We ran r2SCAN+SOC on Cs$_{8}$HBr$_{4}$Cl$_{3}$ (R-3m, no. 166) and found that its spin-orbit-induced spin splitting in the valence band is 0.00 meV, its valence-band spin-splitting coefficient α is 0.00 eV Å, its spin-orbit-induced spin splitting in the conduction band is 0.00 meV and its spin-splitting coefficient α$_{CB}$ is 0.00 eV Å. When Tl$_{2}$KRbO$_{2}$ (Cm, no. 8) is calculated with r2SCAN+SOC, the spin-orbit-induced spin splitting in the valence band is 1 meV and the spin-orbit-induced spin splitting in the conduction band is 5 meV. When CsF4 (P21/c) is calculated with r2SCAN+SOC, the spin-orbit-induced spin splitting in the valence band is 0.00 meV, the valence-band spin-splitting coefficient α is 0.00 eV Å, the spin-orbit-induced spin splitting in the conduction band is 0.00 meV and the spin-splitting coefficient α$_{CB}$ is 0.00 eV Å. When C$_{2}$H$_{9}$AsN$_{4}$O$_{4}$S (P-1, no. 2) is calculated with r2SCAN+SOC, the spin-orbit-induced spin splitting in the valence band is 0.00 meV, the valence-band spin-splitting coefficient α is 0.00 eV Å, the spin-orbit-induced spin splitting in the conduction band is 0.00 meV and the spin-splitting coefficient α$_{CB}$ is 0.00 eV Å.